Calculated properties

| compound | symmetry | system | theory | remark | result |
|---|---|---|---|---|---|
| NiSi2 (nickel disilicide) | - | (113) surface, fluorite structure, unreconstructed, vicinal to (111), terraces terminated by a complete Si-Ni-Si trilayer, third most stable edge termination in PBEsol at mid-range chemical potentials, lowest-coordinated atom 4-fold Ni, Si deficit of 1 per period relative to bulk plus terraces | RPBE on rescaled PBEsol geometries | not checked against measurements | specific surface energy (chemical potentials midway between the pure elements' limits) 1.24 J/m^2 |
| freestanding Hf0.5Zr0.5O2 membrane with (010) faces and 6 cation layers, derived from the monoclinic P21/c polymorph | - | strained +3% along both in-plane axes, Hf and Zr on alternating atomic planes, nothing adsorbed | PBEsol on r²SCAN+rVV10 geometries | not checked against measurements | specific surface energy (mean of both faces, relative to the equally strained crystal) 1.71 J/m^2; total energy minus that of the strain-free bulk P21/c structure 553.3 meV per cation; bulk energy difference ΔE (equally strained parent crystal minus unstrained monoclinic P21/c) 51.4 meV per cation; magnitude of the vacuum-level step across the film 0.07 eV |
| a free-standing (110) film of 8 cation layers cut from cubic (fluorite, Fm-3m) CeO2 | - | with 1 H2O taken up on each face per 42 Å² cell | r²SCAN on r²SCAN+rVV10 geometries | the same calculation in r2SCAN+rVV10 missed its lab check | specific surface energy (mean of both faces, relative to the crystal and free H2O at 0 K) 0.81 J/m^2; E_ads per H2O on the clean slab (negative if exothermic) -1.056 eV |
| IrSi (iridium monosilicide) | Pnma, orthorhombic | (111) surface, outer planes as cut: Si/Ir/Ir/Si at depths of 0.0/0.8/1.1/1.9 Å, axes: 5.6 × 3.3 × 6.3 Å | r²SCAN+rVV10//rev-vdW-DF2 | not checked against measurements; the surface reconstructs far from this termination | specific surface energy 2.69 J/m^2 |